Calculated properties

Al4NP2Sb (space group Amm2), ordering with Pm symmetry, 62% of pairs unlike; PET-OMAD-S (machine-learned potential); energy per atom referenced to the Pm-ordered phase with 46% unlike pairs 25.57 meV/atom
KNbI5Cl (space group P1); DFT-HSE06; calculated bandgap energy 1.26 eV
Ti3Co2Si3 (space group Cmcm), +2.4% uniaxial strain along [010]; WC; calculated bandgap energy 0.00 eV
C24H16S2 (space group P2_1/c), under an applied pressure of 1.5 GPa; HSE06+D3; calculated min. direct gap 2.487 eV
TaCo (space group Pm-3m); DFT-PBEsol (remark: not the ground state); mean atomic volume 14.0 Å³/atom
PbTaNO2 (space group P4/mmm); DFT-r2SCAN; hole effective mass (harmonic mean over directions) 0.339 mₑ; GH 118.9 GPa; aggregate Young's modulus Y (VRH) 301.7 GPa; C11 416.0 GPa; C12 117.7 GPa
Mg3La3Pt2Ag (space group P-62m); PET-OMat-S (machine-learned potential); lowest zone-center optical phonon frequency (negative if imaginary) 61.43 cm-1
TaPd (space group P4/nmm), +3% biaxial strain in the (001) plane, other dimensions held; EAM (force field) (remark: doubtful: it relaxed to a cell whose proportions differ from the given one's by over 8%); strain energy 31.47 meV/atom; average in-plane stress (σxx + σyy)/2 (tensile > 0) 9.306 GPa
Cu3Au-type Pt3Sn, -1% strain applied along the [111] axis; AM05; electronic DOS in a window of about ±0.2 eV centered on the Fermi energy 0.305 states/eV per atom; mean magnitude of the group velocity on the Fermi surface 3.093 10⁵ m/s; strain energy 1.102 meV/atom; uniaxial normal stress (compression negative) -2.214 GPa
La2Ni4GaAl3 (space group P-4m2), using the La2Pt4GaAl3 cell parameters; mBEEF; electronic DOS in a window of about ±0.2 eV centered on the Fermi energy 0.903 states/eV per atom
CdMoN2 (space group P6_3mc), using the ZnMoN2 cell parameters; WC; electronic DOS in a window of about ±0.2 eV centered on the Fermi energy 0.072 states/eV per atom
Hg4MgSe2Te3 (space group R3m); DFT-PBEsol; enthalpy of formation -0.33 eV atom⁻¹